Ag<sub>2</sub>BaGeS<sub>4</sub> (I-42m); r2SCAN; distance to the next valence band: 1.32 eV
TcSrH<sub>9</sub> (P6<sub>3</sub>/mmc); r2SCAN; distance to the next valence band: 0.00 eV
AlNSBr<sub>3</sub> (P2<sub>1</sub>/c); r2SCAN+rVV10; distance to the next valence band: 0.03 eV
Cs<sub>2</sub>As<sub>3</sub> (Fmmm); r2SCAN+rVV10; distance to the next valence band: 0.63 eV
CdBiCsTe<sub>3</sub> (Cmcm); r2SCAN+rVV10; distance to the next valence band: 0.05 eV
CaAl4Si2O11 (Cc); r2SCAN; distance to the next valence band: 0.11 eV
Al2UO6 (C2/m); r2SCAN; distance to the next valence band: 0.38 eV
MgCdTe2 (P3m1); r2SCAN+rVV10; distance to the next valence band: 0.00 eV
BaSrMgTeO6 (F-43m); r2SCAN; distance to the next valence band: 0.00 eV
Al<sub>2</sub>Na<sub>2</sub>SiS<sub>6</sub> (Cc); r2SCAN; distance to the next valence band: 0.01 eV
MgTl<sub>2</sub>F<sub>4</sub> (I4/mmm); r2SCAN; distance to the next valence band: 0.00 eV
hieratite (potassium fluorosilicate); r2SCAN; distance to the next valence band: 0.00 eV
RhTlNa<sub>2</sub>Cl<sub>6</sub> (R3); r2SCAN+rVV10; distance to the next valence band: 0.16 eV
Li<sub>4</sub>AsF (Cmc2<sub>1</sub>); r2SCAN; distance to the next valence band: 0.51 eV
InCaRbCl<sub>4</sub> (I4mm); r2SCAN+rVV10; distance to the next valence band: 0.92 eV
AgY<sub>2</sub>F<sub>7</sub> (R-3m); r2SCAN; distance to the next valence band: 0.00 eV